{"formula": "tin disulfide", "sg": "P-3m1", "case": "1T, tension along [10-10], other stresses relaxed", "xc": "HSE06 on r2SCAN+rVV10 geometries", "remark": "past the first instability in r2SCAN+rVV10; on a coarse k-mesh that may miss the band edges", "band gap at the r2SCAN+rVV10 ideal strength [eV]": 1.54}
{"formula": "molybdenum ditelluride", "sg": "P6₃/mmc", "case": "decohesion between adjacent (0001) planes, polytype: 2H, plane spacing at the cut: 3.52 Å, termination: Te on each face", "xc": "r2SCAN+rVV10", "remark": "on a k-mesh that may miss the band edges", "calculated Eg (rigid opening δ = 1.05 Å) [eV]": 1.00, "calculated Eg (rigid opening δ = 1.4 Å) [eV]": 1.01, "calculated Eg (rigid opening δ = 1.9 Å) [eV]": 1.02, "calculated Eg (rigid opening δ = 2.6 Å) [eV]": 1.02, "calculated Eg (rigid opening δ = 3.6 Å) [eV]": 1.02}
{"formula": "gallium oxide", "sg": "R-3c", "case": "corundum structure, uniaxial tension along [2-1-10], all other stress components relaxed", "xc": "HSE06 on r2SCAN geometries", "remark": "past the first instability in r2SCAN; on a coarse k-mesh that may miss the band edges", "band-gap energy at the highest point of the r2SCAN stress–strain curve [eV]": 3.44}
{"formula": "zinc oxide", "sg": "P6₃mc", "case": "decohesion between adjacent (0001) planes, wurtzite, cleaved between planes 1.98 Å apart, Zn-terminated on one face and O-terminated on the other", "xc": "r2SCAN meta-GGA", "remark": "on a k-mesh that may miss the band edges", "calculated Eg (rigid opening δ = 0.15 Å) [eV]": 1.03, "calculated Eg (rigid opening δ = 0.3 Å) [eV]": 0.66, "calculated Eg (rigid opening δ = 0.45 Å) [eV]": 0.27, "calculated Eg (rigid opening δ = 0.6 Å) [eV]": 0.00, "calculated Eg (rigid opening δ = 0.8 Å) [eV]": 0.00, "calculated Eg (rigid opening δ = 1.05 Å) [eV]": 0.00}
{"formula": "silica", "sg": "P3₁21", "case": "decohesion between adjacent (01-11) planes, low-quartz structure, two oxygen-terminated surfaces formed by separating planes initially 0.94 Å apart", "xc": "r2SCAN meta-GGA", "remark": "the indices depend on the axes' setting, which may be turned 180° about c from the usual one; on a k-mesh that may miss the band edges", "calculated Eg (rigid opening δ = 0.15 Å) [eV]": 6.46, "calculated Eg (rigid opening δ = 0.3 Å) [eV]": 6.08, "calculated Eg (rigid opening δ = 0.45 Å) [eV]": 5.51, "calculated Eg (rigid opening δ = 0.6 Å) [eV]": 4.76, "calculated Eg (rigid opening δ = 0.8 Å) [eV]": 3.70, "calculated Eg (rigid opening δ = 1.05 Å) [eV]": 2.55}
{"formula": "Al2O3", "sg": "R-3c", "case": "cleavage through a sheet of Si on Al sites in the (01-12) plane, corundum-type structure, 2.05 Si per nm² or 1 per 2 primitive cells of the plane, neutral cell, cut between atomic planes 1.35 Å apart, with O outermost on both sides", "xc": "r2SCAN meta-GGA", "remark": "on a k-mesh that may miss the band edges", "calculated Eg (rigid opening δ = 2.2 Å) [eV]": 1.59}
{"formula": "Si", "sg": "Fd-3m", "case": "ordered alloy with Te on 1 of 16 Si sites, neutral Si15Te cell of symmetry R3m, in shear on (111) along [11-2], other stresses relaxed", "xc": "r2SCAN meta-GGA", "remark": "the structure may change to another form before the highest stress; the cell distorts with no load, and only one orientation of that was followed; a metastable form, as the cell has a lower one with no load; on a k-mesh that may miss the band edges", "calculated bandgap Eg under 31.5% shear deformation (lowest empty minus highest filled level, zero when the guest atom adds free electrons or holes) [eV]": 0.00, "calculated bandgap Eg under 35% shear deformation (lowest empty minus highest filled level, zero when the guest atom adds free electrons or holes) [eV]": 0.00, "calculated bandgap Eg under 38.5% shear deformation (lowest empty minus highest filled level, zero when the guest atom adds free electrons or holes) [eV]": 0.00, "calculated bandgap Eg under 42% shear deformation (lowest empty minus highest filled level, zero when the guest atom adds free electrons or holes) [eV]": 0.00, "calculated bandgap Eg under 45.5% shear deformation (lowest empty minus highest filled level, zero when the guest atom adds free electrons or holes) [eV]": 0.00}
{"formula": "magnesium aluminate", "sg": "Fd-3m", "case": "spinel-type structure, tensile loading in the [100] direction, remaining stresses relaxed to zero", "xc": "r2SCAN meta-GGA", "remark": "past the first instability in r2SCAN; on a coarse k-mesh that may miss the band edges", "band-gap energy at the highest point of the r2SCAN stress–strain curve [eV]": 4.95}
{"formula": "AlN", "sg": "P63mc", "case": "cleavage through a sheet of Mn on Al sites in the (10-10) plane, wurtzite structure, 1.62 Mn per nm² or 1 per 4 primitive cells of the plane, neutral cell, cut between atomic planes 1.79 Å apart, with Al and N outermost on both sides", "xc": "r2SCAN meta-GGA", "remark": "on a k-mesh that may miss the band edges", "calculated Eg (rigid opening δ = 0.25 Å) [eV]": 0.69, "calculated Eg (rigid opening δ = 0.45 Å) [eV]": 0.74, "calculated Eg (rigid opening δ = 0.65 Å) [eV]": 0.78, "calculated Eg (rigid opening δ = 0.9 Å) [eV]": 0.81, "calculated Eg (rigid opening δ = 1.4 Å) [eV]": 0.84, "calculated Eg (rigid opening δ = 2.2 Å) [eV]": 0.82}
{"formula": "magnesium fluoride", "sg": "P4₂/mnm", "case": "rutile structure, uniaxial tensile stress along [110]", "xc": "HSE06 on r2SCAN geometries", "remark": "past the first instability in r2SCAN; on a coarse k-mesh that may miss the band edges", "band-gap energy at the highest point of the r2SCAN stress–strain curve [eV]": 8.78}
{"formula": "aluminum arsenide", "sg": "F-43m", "case": "[100] compression with full transverse and shear relaxation", "xc": "r2SCAN meta-GGA", "remark": "on a k-mesh that may miss the band edges", "calculated energy gap Eg when compressively strained by 10% [eV]": 0.97, "calculated energy gap Eg when compressively strained by 12% [eV]": 0.81, "calculated energy gap Eg when compressively strained by 14% [eV]": 0.61, "calculated energy gap Eg when compressively strained by 16% [eV]": 0.38, "calculated energy gap Eg when compressively strained by 18% [eV]": 0.13, "calculated energy gap Eg when compressively strained by 20% [eV]": 0.00}
{"formula": "potassium tantalate", "sg": "Pm-3m", "case": "cubic perovskite lattice, sheared along [1-10] on the (110) plane, other strains unconstrained", "xc": "HSE06 on r2SCAN geometries", "remark": "past the first instability in r2SCAN; on a coarse k-mesh that may miss the band edges", "band-gap energy at the highest point of the r2SCAN stress–strain curve [eV]": 2.49}
{"formula": "boron nitride", "sg": "F-43m", "case": "decohesion between adjacent (100) planes, split across an interplanar gap of 0.90 Å, exposing boron on one face and nitrogen on the opposite face", "xc": "r2SCAN meta-GGA", "remark": "on a k-mesh that may miss the band edges", "calculated Eg (rigid opening δ = 1.05 Å) [eV]": 0.00, "calculated Eg (rigid opening δ = 1.4 Å) [eV]": 0.00, "calculated Eg (rigid opening δ = 1.9 Å) [eV]": 0.00, "calculated Eg (rigid opening δ = 2.6 Å) [eV]": 0.00, "calculated Eg (rigid opening δ = 3.6 Å) [eV]": 0.00}
{"formula": "germanium", "sg": "Fd-3m", "case": "ordered substitutional alloy with Se occupying 1/16 of the Ge sites, cell formula Ge₁₅Se, SG F-43m, charge 0, shear plane (111), shear direction [11-2], other σij = 0", "xc": "HSE06 on r2SCAN geometries", "remark": "on a coarse k-mesh that may miss the band edges", "energy gap Eg at the strain where the r2SCAN stress is largest (top of the filled states to bottom of the empty states, vanishing if the solute adds free electrons or holes) [eV]": 0.00}